| compound | case | method | remark | smallest-magnitude principal value of the ²⁷Al hyperfine tensor [MHz] | ²⁷Al principal hyperfine constant A<sub>ii</sub> (middle in magnitude) [MHz] | ²⁷Al principal hyperfine constant A<sub>ii</sub> (largest in magnitude) [MHz] |
|---|---|---|---|---|---|---|
| wurtzite aluminum nitride | Sc–Zr complex (ScAl–ZrAl), charge -1, spin 1, about Cs symmetry, nucleus: Al with 4 N at 1.84 to 1.90 Å, 3.19 Å from the atom with the most spin, mean of 2 alike | DFT-HSE06 | the isotropic part lacks core polarization | 2.37 | 3.00 | 3.92 |
| theta-aluminum oxide | F–F complex (FO–FO), charge -1, spin 1/2, on the O site with 3 Al at a mean 1.83 Å and the O site with 3 Al at a mean 1.79 Å, about C1 symmetry, nucleus: Al with 2 O at 1.83 to 1.87 Å, 1 F at 1.98 Å and 1 Al at 2.46 Å, with the most spin | DFT-HSE06 | the isotropic part lacks core polarization | -1.45 | -2.03 | 96.0 |